Computed values

Formula; Symmetry; Case; Method; Remark; Result; experiment
LaPb3; Pm-3m; on the lattice of LaSn3; MACE-MPA-0 (machine-learned potential); -; "shear modulus (Hill average) 32.38 GPa; Young's modulus (Hill average) 86.89 GPa; elastic constant C11 117.0 GPa; elastic constant C12 78.73 GPa; elastic constant C44 46.01 GPa; Poisson's ratio (Hill average) 0.342"; -
monoclinic Ge9Si7; Pm; ε_biax = +1.2% in the (100) plane; GFN1-xTB (tight binding); -; "energy relative to the unstrained cell 3.003 meV/atom; mean in-plane stress, positive in tension 1.705 GPa"; -
Ru3Co2NiCu2; C222; -; PET-OMat-S (machine-learned potential); -; volume 12.2 Å³/atom; -
HfZr2CN2; I4mm; -; MACE-MPA-0 (machine-learned potential); -; "shear modulus (Hill average) 165.0 GPa; Young's modulus (Hill average) 408.9 GPa; elastic constant C11 472.1 GPa; elastic constant C12 169.0 GPa; elastic constant C13 134.2 GPa; elastic constant C33 533.4 GPa"; -
trigonal CN4Ta2W3; P3m1; -; PBE; -; energy of formation -0.49 eV/atom; -
tetragonal HfMo2N2W; P4mm; -; PBE; -; calculated band gap 0.00 eV; -
tetragonal Au6CdLi; P4/mmm; -; SevenNet-0 (machine-learned potential); -; volume 17.8 Å³/atom; -
hexagonal O2Si; P6222; -; PBE0@PBE; -; calculated band gap 8.21 eV; O2Si (quartz, P3121): band gap = 9.0 eV (approximate)
Li3MgNi4O8; R-3m; -; r2SCAN; -; calculated gap between filled and empty bands at the mesh's k-points, which can be wider than the band gap (0 if under 0.1 eV) 0.00 eV; -
tetragonal Cs2LaO8Ta2; P4/mmm; [100] axis strained uniaxially by -1.6%; PBE; -; "energy relative to the unstrained cell 2.643 meV/atom; uniaxial stress, positive in tension -2.797 GPa"; -
Ru3Fe2AlO9; Cmmm; -; PBEsol; "not the ground state; doubtful"; energy of formation -0.61 eV/atom; -
Cl3Sc; -; sheet; PBEsol; -; ionization energy 8.13 eV; -
Pb3ZrSn2O9; P4mm; -; HSE06; -; calculated smallest direct gap 3.897 eV; -
CsCl-type CsBr; Pm-3m; at 6 GPa; LDA; -; calculated band gap 4.06 eV; CsBr (Pm-3m) at ambient pressure: band gap = 7.3 eV
hexagonal BiFTe; P63mc; -; PET-MAD-S 1.6+D3(BJ) (machine-learned potential); -; "elastic constant C44 3.61 GPa; Poisson's ratio (Hill average) 0.345"; -
rhombohedral Bi3SbSe3Te3; R3m; -; rev-vdW-DF2; doubtful: it includes the strain energy of another functional's geometry; energy of formation -0.30 eV/atom; -